Simulation summary

Q: What does DFT-LDA give for magnesium chromium sulfide (MgCr₄S₈) (space group R3m) ([112̄0] axis strained uniaxially by +1.5%)?
A: The net magnetic moment is 0.77 μB per atom.

Q: What does PET-OMat-S (machine-learned potential) give for palladium platinum nickel germanide (Pd₂PtNiGe₂) (space group P6̄m2)?
A: The bulk modulus is 161 GPa.

Task: estimate the PET-OMAD-S (machine-learned potential) result for ordered SnHg₁.₅Zn₁.₅S₄ (space group P3m1).
Answer: lowest optical phonon at the zone centre (negative if imaginary) -28.82 cm⁻¹

Q: What does optB86b-vdW give for ordered NbSe₁.₂₅Te₀.₇₅ (space group P3m1) (remark: doubtful)?
A: The density of states within about 0.4 eV of the Fermi level is 0.782 states/eV per atom.